## SiGe (P6<sub>3</sub>/mmc)
WC results
density of states within about 0.2 eV of the Fermi level: 0.373 states/eV per atom
mean Fermi velocity: 11.11 10⁵ m/s

## CoNiSi<sub>2</sub> (P2<sub>1</sub>), [001] axis strained uniaxially by +3%
PET-MAD-S 1.6 (machine-learned potential) results
volume: 10.8 Å³ per atom

## Al<sub>2</sub>GaP<sub>2</sub>As (P3m1), +2% uniaxial deformation along [11-20], cell otherwise fixed
GFN1-xTB (tight binding) results
energy relative to the unstrained cell: 3.125 meV/atom
uniaxial stress, positive in tension: 2.236 GPa

## Mn2FeNi3 (Pmmm), -3% uniaxial strain along [100]
MEAM (force field) results
volume: 11.5 Å³ per atom

## CuPt-ordered GaAlAs<sub>2</sub>
DFT (PBE) results
calculated smallest direct gap: 0.680 eV

## Zn<sub>3</sub>S<sub>2</sub>Se (I-4m2)
PET-OMat-S (machine-learned potential) results
elastic constant C44: 42.27 GPa
Poisson's ratio (Hill average): 0.290
longitudinal speed of sound in a polycrystal: 4.896 km/s
transverse speed of sound in a polycrystal: 2.664 km/s
elastic Debye temperature: 319.2 K

## ZrS2, sheet
DFT-LDA results
electron affinity: 5.55 eV

## Ga<sub>3</sub>AlN<sub>2</sub>P<sub>2</sub> (Cmm2), +1.2% (001) biaxial strain
PW91 results
calculated band gap: 0.00 eV

## hcp Ir (P63/mmc), at 20 GPa
PET-OMat-S (machine-learned potential) results
lowest optical phonon at the zone centre (negative if imaginary): 125.1 cm⁻¹

## LaYAl<sub>2</sub>O<sub>6</sub> (P4/mmm)
DFT (PBE) results
lowest optical phonon at the zone centre (negative if imaginary): -171.6 cm⁻¹

## Al2B2N3As (P3m1), on the lattice of Al2B2N3P
DFT (PBEsol) results
calculated band gap: 0.00 eV

## TiO2 (Pnma)
DFT (PBEsol) results
density: 2.664 g/cm³
mean distance to the nearest neighbour: 1.827 Å
lattice constant a: 5.934 Å
lattice constant b: 3.731 Å
lattice constant c: 8.992 Å
shortest distance from Ti to another atom: 1.773 Å
experimental value: TiO2 (rutile, P42/mnm): density 4.26 g/cm³ (white pigment)

## InGaAl₂N₄ (#82), uniaxially strained by -2.4% along [100]
DFT-LDA results
lattice constant c: 9.064 Å
density: 5.356 g/cm³
mean distance to the nearest neighbour: 1.914 Å
shortest distance from In to its first shell of neighbours: 2.109 Å
longest distance from In to its first shell of neighbours: 2.109 Å
mean transverse strain: 0.911 %

## Mn3Ni3SbP2 (P-6)
r2SCAN meta-GGA results
magnetic moment: 1.16 μB per atom

## Na<sub>2</sub>CoGaO<sub>4</sub> (C2/m), +2.4% uniaxial deformation along [010], cell otherwise fixed
HSE03 results
calculated smallest direct gap: 4.119 eV

## HfVO<sub>4</sub> (Pmn2<sub>1</sub>)
PBE+U results
largest spin moment on one atom: 1.027 μB

## dicobalt silicide (P6<sub>3</sub>/mmc)
DFT-LDA results
density of states within about 0.2 eV of the Fermi level: 0.877 states/eV per atom

## ScInN<sub>2</sub> (P4/mmm), [110] axis strained uniaxially by -1%
SevenNet-l3i5+D3(BJ) (machine-learned potential) results
energy relative to the unstrained cell: 1.134 meV/atom
uniaxial stress, positive in tension: -3.067 GPa

## SnGeSi<sub>2</sub>O<sub>8</sub> (Imm2)
HSE06 hybrid DFT results
calculated smallest direct gap: 4.585 eV

## Ge<sub>3</sub>Sn (P-4m2), +1% (100) biaxial strain
DFT (PBEsol) results
calculated band gap: 0.00 eV

## As<sub>2</sub>SeS<sub>2</sub>, ultrathin sheet
PBE+D3 results
ionization energy: 5.71 eV

## TiAlN<sub>2</sub> (P-4m2)
PET-MAD-S 1.6 (machine-learned potential) results
volume: 11.3 Å³ per atom

## HfTiCu2Ge2 (Cmcm)
PET-MAD-S 1.6 (machine-learned potential) results
shear modulus (Hill average): 70.25 GPa
Young's modulus (Hill average): 179.4 GPa
highest zone-centre vibration of the computed cell: 266.6 cm⁻¹
energy relative to the I4mm order: 1.276 meV/atom

## NbW<sub>2</sub>ReTe<sub>8</sub> (Pmm2)
DFT (PBE) results
remark: doubtful
hole mass (harmonic mean over directions): 1.534 m_e